DFT results

OFR2 gives a neutral W-on-Ir antisite defect (W(Ir)) (next to 12 Ir) in cubic Ir₇W (Fm-3m) (32-atom cell) a density of states within about 0.4 eV of the Fermi energy of 0.747 states/eV per atom.
r2SCAN meta-GGA predicts that a neutral Ga-on-As antisite defect (Ga(As)) in rhombohedral AsGa₂N (R3m) (28-atom cell, from the pure elements) has a formation energy E_f of 1.3 eV.
r2SCAN+D3(BJ) gives monoclinic BiLi₂Te₄Y (P2/m) a computed maximum bandgap in the neighbourhood of the Fermi energy of 1.615 eV and a computed HOMO-LUMO gap of 1.615 eV.
AM05 gives a neutral interstitial N atom (Nᵢ) in rhombohedral C₃OTi₄ (R-3m) (32-atom cell) a density of states within about 0.4 eV of the Fermi energy of 0.324 states/eV per atom.
AM05 predicts that a neutral Si-on-Te antisite defect (Si(Te)) (next to 2 Cu and 2 Si) in monoclinic Cu₂SiTe₃ (Cm) (30-atom cell, from the pure elements) (remark: doubtful: it includes the strain energy of another functional's geometry) has a formation energy E_f of 0.8 eV.
r2SCAN+D3(BJ) predicts that a neutral Se vacancy defect (Vac(Se)) (3-fold site) in monoclinic Al₂Se₅ (C2/m) (42-atom cell) (remark: doubtful: the cell's symmetry or starting geometry may have kept it from a lower structure) has a computed maximum bandgap in the neighbourhood of the Fermi energy of 1.590 eV and a computed HOMO-LUMO gap of 1.590 eV.
LAK gives a neutral Rh vacancy defect (Vac(Rh)) (site 3 of 3) in orthorhombic Al₆PtRh₅ (Cmmm) (36-atom cell, from the pure elements) (remark: doubtful: it includes the strain energy of another functional's geometry) a formation energy E_f of 1.8 eV.
SOGGA predicts that a neutral Mn-on-Bi antisite defect (Mn(Bi)) in tetragonal BiMnPd₅ (P4/mmm) (28-atom cell) has a density of states within about 0.4 eV of the Fermi energy of 0.606 states/eV per atom, a spin polarization ratio near the Fermi energy of 18.18 %, a total spin magnetic moment of the cell of 22.07 μ_B and a maximum site-projected spin moment of 4.075 μ_B.
DFT-LDA predicts that tetragonal HfTe (P4/nmm) has a mean atomic volume of 23 Å^3/atom.
r2SCAN meta-GGA predicts that a substitutional Ba impurity at the Sr site (Ba(Sr)) (site 1 of 2) in rhombohedral O₆SbSr₃ (R-3) (1 in 12) has a cell parameter a of 6.136 angstrom, a lattice constant c of 14.41 angstrom, an average distance from the dopant site to its 6 nearest neighbors of 2.565 angstrom and a volume change per atom of 1.389 %.
r2SCAN meta-GGA gives trigonal As₂Sb₂TiZr₃ (P3m1) a cell parameter a of 3.889 angstrom and a lattice constant c of 13.18 angstrom.
DFT (PBEsol) gives the (11-20) surface of hexagonal NSSc₂ (P6₃/mmc) (8.3 Å film) a surface formation energy of 1.7 J/m2.
DFT (PBEsol) predicts that the (11-20) surface of trigonal In₆MgSn₂ (P-3m1) (5.2 Å film) (remark: doubtful) has a density of states within about 0.2 eV of the Fermi energy of 0.514 states/eV per atom.
HSE06 hybrid DFT gives a neutral W-on-As antisite (next to 3 Mo and 1 P) in WMo3P6As2 (Cm) (36-atom cell, from the pure elements) (remark: doubtful: it includes the strain energy of another functional's geometry) a formation energy E_f of 3.9 eV.
HSE06 hybrid DFT gives the (010) surface of monoclinic MgTe₄Y₂ (C2/m) (6.4 Å film) an ionization energy of 5.5 eV.
AM05 gives As substituting for Te (site 3 of 3) in a sheet of ScSb5Se6Te3 (1 in 9) (remark: doubtful) a workfunction of 4.8 eV.
DFT (PBEsol) gives a substitutional Ge impurity at the In site (Ge(In)) in tetragonal AlIn₂Sc₃ (P4/mmm) (1 in 8) a density of states within about 0.4 eV of the Fermi energy of 0.834 states/eV per atom.
DFT (PBEsol) predicts that the (100) surface of orthorhombic MnTiV₂ (Immm) (8.8 Å film) has an avg. NN distance rNN of 2.449 angstrom, a slab thickness between the outermost nuclei of 7.342 angstrom and a minimum atomic pair distance r_min of 2.378 angstrom.
DFT (PBEsol) predicts that the (100) surface of tetragonal Ga₃Mn (P4₂/mnm) (15.4 Å film) has a surface formation energy of 1.7 J/m2.
r2SCAN meta-GGA predicts that tetragonal Pt₈V (I4/mmm) has a mean atomic volume of 15 Å^3/atom.
DFT (PBEsol) predicts that the (100) surface of orthorhombic AsOY (Imm2) (3.9 Å film) has an ionization energy of 4.1 eV.
HISS predicts that a (10-10)-oriented film of Ag₆Ba₂La (about 7 Å thick ({11-20} on the underlying hexagonal axes)) has a workfunction of 2.8 eV.
HSEsol gives the (11-20) surface of rhombohedral Cu₄P₂Sc (R-3m) (9.8 Å film) a computed Eg of 0.0 eV.
DFT (PBEsol) gives the (100) surface of orthorhombic BaCo₂Ga₅ (Immm) (4.0 Å film) a surface formation energy of 1.1 J/m2.